DFT results

Calculations on a 2D form of TaNbCSe₂ (P3m1, No. 156) (3 monolayers) with r2SCAN+D3(BJ) yield a ⟨dNN⟩ of 2.386 Å, a vertical distance between the top and bottom atoms of 23.96 Å and a mean interlayer distance of 9.045 Å.
Calculations on the (001) surface of MnP-type platinum monosilicide (8.9 Å thick film) with r²SCAN yield a ⟨dNN⟩ of 2.397 Å, a vertical distance between the film's topmost and bottommost nuclei of 7.983 Å and a shortest interatomic contact of 2.363 Å.
Calculations on the (100) surface of RbBaBr3 (Pmmn) (7.3 Å film) with HSE06 yield a ⟨dNN⟩ of 3.201 Å, a vertical distance between the film's topmost and bottommost nuclei of 6.547 Å and a shortest interatomic contact of 3.123 Å.
Calculations on a (100) surface slab of KLiS (ca. 13 Å thick, outermost potassium exchanged for sodium) with PBEsol yield a ⟨dNN⟩ of 2.605 Å, a vertical distance between the top and bottom atoms of 10.47 Å and a separation between a replacement atom and the closest atom in the rest of the thin film of 2.746 Å.